Computed values

| Formula | Space group | System | Theory | Remark | Result |
|---|---|---|---|---|---|
| H_i point defect near the interface of a-HfO2 on a-SiO2 | - | 0.8 Å into the amorphous HfO2 from interface 1, bonded to 1 O at charge +1, bonded to 2 Hf at charge -1 | HSE06 hybrid DFT | one site in one model; a metastable level; the H stays a proton, with its electrons on the stack's own atoms; this method missed its lab check; includes rebonding | energy of the vertical -1 → 0 charge transition level measured from the valence band edge of amorphous HfO2 0.06 eV; relaxation energy after the vertical transition from charge -1 to 0 2.38 eV; ΔQ between the relaxed geometries of charge states 0 and -1 21.6 amu^½ Å |
| glassy GeS2 | - | reaction S-S + NH3 → S-NH2 + H-S of one molecule with one S-S bond, at one 2.06 Å bond picked as typical, with the attacked S bonded to 1 S and 1 Ge, and the leaving S to 1 S and 1 Ge at an angle of 94° to the bond, before the molecule comes | r²SCAN+rVV10 | a learned potential made the glass | q_Bader(attacked S) -0.32 e; Bader effective charge of the departing S atom -0.32 e |
| amorphous mixed oxide of indium, gallium and zinc in the atomic proportions 2:1:1 | - | O atom (bonded to 3 In; to 4 In without the defect; 2.80 Å from the defect) at an O vacancy (charge +2; the missing O was bonded to 2 In and 1 Ga; nearest metals In at 2.0 Å, In at 2.3 Å, Ga at 2.5 Å, In at 3.1 Å and In at 3.4 Å) | LAK on r²SCAN geometries | such values missed their lab check; a learned potential made the glass; includes a lasting rearrangement of the glass | ¹⁷O quadrupole coupling constant (C_Q) 3.53 MHz |
| bare Ge(100), with buckled dimers (p(2×2)) | - | recoil ejection of Ge from the surface, kick 50° from the outward normal at a random open azimuth to the Ge atom, which has 3 Ge-Ge bonds to the surface and is outermost, 1.28 nm² cell at 0 K | r²SCAN molecular dynamics | not checked against measurements | estimated outward kinetic energy of the ejected Ge atom after a recoil of 11.08 eV 0.19 eV; estimated outward kinetic energy of the ejected Ge atom after a recoil of 11.69 eV 0.50 eV |
| Si-O bond-breaking step in wet etching of SiO2 (modeled by the SiF3-OSi(OH)3 cluster) by liquid water | - | no further explicit waters, etchant at 1 mol/L, associative path | ωB97M-V/SMD//B3LYP-D4 | this method missed its lab check; the change with temperature is unreliable | largest free energy barrier at 80 °C measured from the reactants or any preceding minimum 121.3 kJ mol⁻¹; log10 of the pseudo-first-order Eyring rate constant per bond in s⁻¹ at 80 °C in pure water -5.1; largest free energy barrier at 160 °C measured from the reactants or any preceding minimum 129.6 kJ mol⁻¹; log10 of the pseudo-first-order Eyring rate constant per bond in s⁻¹ at 160 °C in pure water -2.7 |
| one-third dissociated H2S monolayer on zinc-blende ZnS(110) (one molecule per surface Zn, fragments SH and H) | - | band of the S-H stretch of hydrogen-bonded SH2 bonded to Zn (the lower in wavenumber of 2 such; one mode per cell), 1.2 nm² cell | rev-vdW-DF2 | not checked against measurements | infrared intensity I⊥ (per cell, field perpendicular to the surface plane) 0.1 km/mol |
| amorphous In-Zn oxide (In:Zn = 1:2) | - | Zn atom (bonded to 3 O and 1 H; to 4 O without the defect; 1.73 Å from the defect) at an O vacancy holding two H (charge 0; as two H on metals; the missing O was bonded to 2 In and 2 Zn; nearest metals In at 2.1 Å, Zn at 2.2 Å, Zn at 2.4 Å, In at 2.8 Å and Zn at 3.0 Å) | r2SCAN meta-GGA | not checked against measurements; a learned potential made the glass; includes a lasting rearrangement of the glass; with the core hole its sign may differ | initial-state Zn 1s core-level binding energy shift relative to the Zn average in the defect-free film 0.56 eV; Zn 1s binding energy shift in the initial-state approximation, relative to the same atom without the defect -0.12 eV |
| Mg-doped cubic BN (F-43m) with 6.25% of the B sites substituted (5.3×10²¹ cm⁻³) | - | periodic array of neutral dopants, at the undoped r2SCAN lattice, no spin-orbit coupling | TASK on r²SCAN geometries | not checked against measurements | valence-band shift ΔEv relative to the undoped crystal, aligned at the host cores 0.329 eV; spectral weight PKm(k) of the valence band edge state 76 %; Mg contribution to the valence band maximum 2.5 %; energy shift of the bottom of the conduction band on doping, with the cores of the host atoms lined up 0.111 eV; band-unfolding weight of the CBM state 95 %; atom-projected weight of Mg at the conduction band edge EC 3.9 % |
| amorphous mixed oxide of indium, gallium and zinc in the atomic proportions 2:3:1 | - | In atom (neighbours O at 2.13, 2.14, 2.14, 2.21 and 2.21 Å; H at 1.92 Å; nearest metal Ga at 3.17 Å; 1.92 Å from the defect) at interstitial H (charge -1; as H on metal; nearest metals In at 1.9 Å, In at 1.9 Å, In at 2.8 Å, Ga at 3.0 Å and Ga at 3.1 Å) | LAK ΔSCF on r²SCAN geometries | not checked against measurements; a learned potential made the glass; usually not the lowest form at this charge; includes a lasting rearrangement of the glass; without the cell's charged background, about 0.2 eV higher per unit of positive charge | ΔEB(In 3d) with respect to the pristine-film In average -0.59 eV |
| amorphous In3GaZn2O8 with an amorphous HfO2 overlayer | - | Hf atom (bonded to 7 O at 2.05 to 2.52 Å; 4.7 Å from the defect's centre; 0.7 Å into the amorphous HfO2 from the interface) at an O vacancy with added H (charge +3; 1.1 Å into the amorphous In3GaZn2O8 from the interface) in a stack | PBEsol ΔSCF on HSE06 geometries | atoms' shifts narrowly missed their lab check; one small model of the interface; includes a wider rearrangement of the stack; atoms move off their sites; the passivant doesn't stay bonded at the defect; the frozen core made Hf's shifts 21% too large in test molecules | Hf 4f core-level shift (CLS) referenced to the same atom in the defect-free cell 0.53 eV; initial-state component of the Hf 4f CLS vs. the same atom in the defect-free cell 0.54 eV; final-state relaxation contribution to the Hf 4f BE shift vs. the same atom with no defect -0.01 eV |
| non-crystalline In2O3 | - | H atom (neighbours In at 1.75 Å (which has 3 O), In at 2.23 Å (6 O); nearest O at 2.38 and 2.46 Å) at interstitial H (charge -1; as H on metal; nearest metals In at 1.7 Å, In at 2.2 Å, In at 2.6 Å, In at 2.8 Å and In at 2.9 Å) | HSE06 on r²SCAN geometries | such values missed their lab check, which had only other elements; a learned potential made the glass; usually not the lowest form at this charge | C_Q(²H) 0.063 MHz; asymmetry parameter of the nuclear quadrupole interaction 0.13 |
| bare m-ZrO2(-111) surface | - | surface Zr atom (bonded to 6 O, and to F of the adsorbate; 1.3 Å below the adsorbate-free surface's top heavy atom; one of 2 alike) beside intact adsorbed BF3, coverage 0.75 per nm² | PBEsol ΔSCF on r²SCAN+rVV10 geometries | its lab check passed, but had no case like this; its calibration, in a metal, may not carry over; less sure for a transition metal in a compound | EB(Zr 3d5/2) (adsorbate-free surface E_vac = 0, calibrated to one experimental line) 186.62 eV |
| MgO | Fm-3m, cubic | boron atom occupying a magnesium lattice site (B(Mg)), net spin 0 μB at charge +1 and 1 μB at charge 0 | HSE06 hybrid DFT | - | mass-weighted atomic displacement between the relaxed +1 and 0 charge states 1.49 amu^½ Å; largest atom displacement on changing charge state, +1/0 0.22 Å |
| a-GaZnO (Ga:Zn = 1:5) | - | Zn atom (bonded to 4 O; 3.15 Å from the defect) at an O vacancy (charge 0; the missing O was bonded to 1 Ga and 2 Zn; nearest metals Zn at 1.6 Å, Zn at 1.6 Å, Ga at 1.6 Å, Zn at 3.2 Å and Zn at 3.4 Å) | r2SCAN meta-GGA | not checked against measurements; a learned potential made the glass; with the core hole its sign may differ | initial-state Zn 1s core-level binding energy shift relative to the Zn average in the defect-free film 0.23 eV; Zn 1s binding energy shift in the initial-state approximation, relative to the same atom without the defect 0.08 eV |
| gaseous B(OiPr)3 | - | name: triisopropoxyborane | binary-encounter-Bethe (BEB) theory on Hartree-Fock orbitals with an ωB97M-V threshold | this method missed its lab check | maximum total electron-impact ionization cross section 29.2 Å² |
| amorphous mixed oxide of indium, gallium and zinc in the atomic proportions 3:1:1 | - | O atom (bonded to 1 In and 2 Ga; 3.93 Å from the defect) at an O vacancy (charge +2; the missing O was bonded to 2 In and 1 Ga; nearest metals Ga at 2.1 Å, In at 2.2 Å, In at 2.3 Å, In at 3.1 Å and Zn at 3.4 Å) | r2SCAN meta-GGA | not checked against measurements; a learned potential made the glass; without the cell's charged background, about 0.2 eV higher per unit of positive charge; with the core hole its sign may differ | initial-state O 1s core-level binding energy shift relative to the O average in the defect-free film 0.36 eV; O 1s binding energy shift in the initial-state approximation, relative to the same atom without the defect 0.34 eV |